CuAg14Zn in Amm2 / r2SCAN meta-GGA / mean Bader basin volume V<sub>Bader</sub> of Cu: 13.9 Å3 / mean Bader basin volume V<sub>Bader</sub> of Ag: 17.2 Å3 / mean Bader basin volume V<sub>Bader</sub> of Zn: 13.9 Å3